DFT results

antipolar o-ZrO$_2$ (Pbca) with 6.25% Ca cation substitution compensated by 3.12% vacancies on the O sublattice (clamped to the polar phase's (111) plane at +2% biaxial strain, in its own lowest orientation, one quasi-random Zr30Ca2O62 cell) was studied in r²SCAN (remark: not checked against measurements), where its relative phase energy with the monoclinic film taken as zero equals -20.8 meV per formula unit. Within LDA, antipolar orthorhombic (Pbca) ZrO2 with La on 12.5% of the cation sites and compensating vacancies on 3.12% of the O sites (clamped to the polar phase's (111) plane at +2% biaxial strain, in its own lowest orientation, one quasi-random Zr28La4O62 cell) (remark: not checked against measurements) is found to have a relative phase energy with the monoclinic film taken as zero of -33.2 meV per formula unit. ZrO$_2$ in the tetragonal P42/nmc structure with Al replacing 12.5% of the cations, charge-balanced by vacancies on 3.12% of the O sites (clamped to the polar phase's (001) plane at 0% biaxial strain, in its own lowest orientation, one quasi-random Zr28Al4O62 cell) was studied in LDA (remark: the same calculation in r2SCAN+rVV10 missed its lab check; the tetragonal cell is distorted, and is tetragonal only on average), where its relative phase energy with the monoclinic film taken as zero equals -13.5 meV per formula unit.